DFT results

| compound | symmetry | system | method | remark | result |
|---|---|---|---|---|---|
| 4H-silicon carbide | - | substitutional chlorine impurity at the carbon site neighboring the carbon self-interstitial, hexagonal C site, spin moment 1 μB in charge state 0 and 0 μB in charge state -1 | HISS + one-dimensional multiphonon theory with HSE06 coupling | it has rearranged away from the named sites; such values missed their lab check badly, and real capture can be far faster | direct non-radiative multiphonon capture cross-section for electrons at room temperature, defect initially in charge state 0 1.8e-14 cm² |
| InGaZnO4 | P2/m | Ga on Zn's site next to a vacancy of In, with its cations ordered, on the In site with 6 O neighbours at a mean 2.19 Å, net spin 1 μB at charge -1 and 0 μB at charge -2 | HSE06 + one-dimensional multiphonon theory | such values missed their lab check badly, and real capture can be far faster | direct non-radiative multiphonon capture cross-section for electrons at room temperature, defect initially in charge state -1 3.9e-18 cm²; direct non-radiative multiphonon capture cross-section for electrons at 150 K, defect initially in charge state -1 7.7e-19 cm²; direct non-radiative multiphonon capture cross-section for electrons at 450 K, defect initially in charge state -1 8.2e-18 cm²; electron capture coefficient Cn at room temperature by direct multiphonon capture, initial charge state -1 9e-11 cm³/s; local Arrhenius activation energy of the electron-capture cross-section σn at about 300 K, trap charge -1 before capture 0.05 eV |
| anatase TiO2 | I41/amd | Mg on Ti's site, net spin 2 μB at charge +2 and 1 μB at charge +1 | HSE06 + one-dimensional multiphonon theory | the same atoms are lower as another defect; the carrier changes its orbital on the way; the host also self-traps holes; from an extrapolated curve; such values missed their lab check badly, and real capture can be far faster | direct nonradiative multiphonon hole capture cross section at room temperature, initial charge state +1 1.6e-16 cm²; direct nonradiative multiphonon hole capture cross section at T = 150 K, initial charge state +1 5.5e-17 cm²; direct nonradiative multiphonon hole capture cross section at T = 450 K, initial charge state +1 2.9e-16 cm²; nonradiative hole capture coefficient at room temperature, direct multiphonon emission, for a centre initially in charge state +1 1.5e-09 cm³/s; thermal activation energy of σp near 300 K, hole capture by the defect in charge state +1 0.04 eV |
| α-calcium fluoride | - | substitutional lanthanum impurity at the calcium site, M_tot = 0 μ_B at q = +1, M_tot = 1 μ_B at q = 0 | HISS + one-dimensional multiphonon theory with HSE06 coupling | from an extrapolated curve; near or past the s-wave limit, so it only shows fast capture; such values missed their lab check badly, and real capture can be far faster | direct non-radiative multiphonon capture cross-section for electrons at room temperature, defect initially in charge state +1 1.2e-13 cm² |
| α-aluminum oxide | R-3c | substitutional germanium impurity at the aluminum site, M_tot = 1 μ_B at q = 0, M_tot = 0 μ_B at q = -1 | r2SCAN + one-dimensional multiphonon theory with HSE06 coupling | one charge is never the lowest (negative U); such values missed their lab check badly, and real capture can be far faster | direct non-radiative multiphonon capture cross-section for electrons at room temperature, defect initially in charge state 0 2.2e-15 cm² |
| o-hafnia | Pca21 | substitutional carbon impurity at the oxygen site, 4-fold Hf-coordinated O site, mean distance 2.18 Å, total magnetic moment 0 μB for q = +4 and 1 μB for q = +3, metastable configuration for q = +3 | r2SCAN + one-dimensional multiphonon theory with HSE06 coupling | it has rearranged away from the named sites; from an extrapolated curve; near or past the s-wave limit, so it only shows fast capture; such values missed their lab check badly, and real capture can be far faster | direct non-radiative multiphonon capture cross-section for electrons at room temperature, defect initially in charge state +4 7.6e-13 cm² |
| rock-salt magnesium oxide | - | substitutional technetium impurity at the magnesium site, M_tot = 2 μ_B at q = +1, M_tot = 1 μ_B at q = 0 | HSE06 + one-dimensional multiphonon theory | the carrier changes its orbital on the way; from an extrapolated curve; other routes probably dominate; such values missed their lab check badly, and real capture can be far faster | direct non-radiative multiphonon capture cross-section for electrons at room temperature, defect initially in charge state +1 1.2e-23 cm²; direct non-radiative multiphonon capture cross-section for electrons at 150 K, defect initially in charge state +1 1.7e-23 cm²; direct non-radiative multiphonon capture cross-section for electrons at 450 K, defect initially in charge state +1 1.5e-23 cm²; electron capture coefficient Cn at room temperature by direct multiphonon capture, initial charge state +1 2.4e-16 cm³/s; local Arrhenius activation energy of the electron-capture cross-section σn at about 300 K, trap charge +1 before capture 0.00 eV |
| ordered Hf0.5Zr0.5O2 | Pc | substitutional tungsten impurity at the hafnium site neighboring interstitial hydrogen, spin state with total moment 1 μB for defect charge +2 and 2 μB for defect charge +1, metastable form of the defect at charge +1 | HSE06 + one-dimensional multiphonon theory | the pair isn't bound at some charges; other routes probably dominate; such values missed their lab check badly, and real capture can be far faster | direct non-radiative multiphonon capture cross-section for electrons at room temperature, defect initially in charge state +2 6.1e-19 cm²; direct non-radiative multiphonon capture cross-section for electrons at 150 K, defect initially in charge state +2 3.5e-19 cm²; direct non-radiative multiphonon capture cross-section for electrons at 450 K, defect initially in charge state +2 1.8e-18 cm²; electron capture coefficient Cn at room temperature by direct multiphonon capture, initial charge state +2 5.3e-12 cm³/s; local Arrhenius activation energy of the electron-capture cross-section σn at about 300 K, trap charge +2 before capture 0.05 eV |
| c-silicon | - | substitutional bismuth neighboring substitutional carbon, M_tot = 1 μ_B at q = 0, M_tot = 0 μ_B at q = -1 | r2SCAN + one-dimensional multiphonon theory with HSE06 coupling | such values missed their lab check badly, and real capture can be far faster | direct non-radiative multiphonon capture cross-section for electrons at room temperature, defect initially in charge state 0 1.4e-14 cm² |
| beta-silicon nitride | - | substitutional carbon impurity at the silicon site, M_tot = 1 μ_B at q = -1, M_tot = 0 μ_B at q = -2 | r2SCAN + one-dimensional multiphonon theory with HSE06 coupling | one charge is never the lowest (negative U); from an extrapolated curve; other routes probably dominate; such values missed their lab check badly, and real capture can be far faster | direct nonradiative multiphonon hole capture cross section at room temperature, initial charge state -2 3.2e-16 cm² |
| wurtzite gallium nitride | P63mc | substitutional aluminum impurity at the gallium site neighboring a nitrogen vacancy, M_tot = 1 μ_B at q = +2, M_tot = 0 μ_B at q = +1 | HSE06 + one-dimensional multiphonon theory | one charge is never the lowest (negative U); the pair isn't bound at some charges; from an extrapolated curve; other routes probably dominate; such values missed their lab check badly, and real capture can be far faster | direct non-radiative multiphonon capture cross-section for electrons at room temperature, defect initially in charge state +2 2.5e-21 cm²; direct non-radiative multiphonon capture cross-section for electrons at 150 K, defect initially in charge state +2 4.3e-23 cm²; direct non-radiative multiphonon capture cross-section for electrons at 450 K, defect initially in charge state +2 8e-20 cm²; electron capture coefficient Cn at room temperature by direct multiphonon capture, initial charge state +2 6.6e-14 cm³/s; local Arrhenius activation energy of the electron-capture cross-section σn at about 300 K, trap charge +2 before capture 0.20 eV |
| C-type yttria | - | interstitial hydrogen, M_tot = 0 μ_B at q = +1, M_tot = 1 μ_B at q = 0 | HSE06 + one-dimensional multiphonon theory | one charge is never the lowest (negative U); from an extrapolated curve; near or past the s-wave limit, so it only shows fast capture; such values missed their lab check badly, and real capture can be far faster | direct non-radiative multiphonon capture cross-section for electrons at room temperature, defect initially in charge state +1 2.9e-14 cm²; direct non-radiative multiphonon capture cross-section for electrons at 450 K, defect initially in charge state +1 4.2e-14 cm²; electron capture coefficient Cn at room temperature by direct multiphonon capture, initial charge state +1 4.7e-07 cm³/s; local Arrhenius activation energy of the electron-capture cross-section σn at about 300 K, trap charge +1 before capture 0.03 eV |